With MACE-MPA-0 (machine-learned potential), we obtain for SnGe2C (R3m) an E_form of 0.4 eV/atom.
With optB88-vdW, we obtain for In2O3 (Pnma) (remark: doubtful: it includes the strain energy of another functional's geometry) an E_form of -1.6 eV/atom. Experiment gives In2O3 (C-M2O3 type, Ia-3) a formation enthalpy of -926 kJ/mol, or -1.92 eV/atom (298 K).
Calculations on H2TaNbO6 (R-3) with MACE-MPA-0 (machine-learned potential) yield an E_form of -2.1 eV/atom.
Calculations on Ge2SbS2I3 (Cmcm) with r2SCAN+rVV10 (remark: doubtful: it includes the strain energy of another functional's geometry) yield an E_form of -0.4 eV/atom.
Calculations on ordered ScGa0.5Al0.5 (Cmmm) with MACE-MPA-0 (machine-learned potential) yield an E_form of -0.5 eV/atom.
Calculations on WSnC2 (P3m1) with SCAN (remark: doubtful: it includes the strain energy of another functional's geometry) yield an E_form of 0.9 eV/atom.
With PET-MAD-S 1.6 (machine-learned potential), we obtain for fluorite MgF2 an E_form of -3.7 eV/atom. Experimentally, MgF2 (P42/mnm) has a formation enthalpy of -1124.2 kJ/mol (298 K).
Calculations on In3GaTe4 (I422) with PET-MAD-S 1.6 (machine-learned potential) yield an E_form of -0.3 eV/atom.
Calculations on ordered FeSn0.5Si0.5 (P-6m2) with DFT-LDA (remark: doubtful: it includes the strain energy of another functional's geometry) yield an E_form of -0.3 eV/atom.
With GGA-PBEsol, we obtain for Sr2SnZrO6 (P4/mmm) an E_form of -2.9 eV/atom.
With GGA-PBE, we obtain for TaNb6C7 (R-3m) an E_form of -0.6 eV/atom.
Calculations on NbTi3Si4 (Pmmm) with GGA-PBE (remark: doubtful: it includes the strain energy of another functional's geometry) yield an E_form of -0.5 eV/atom.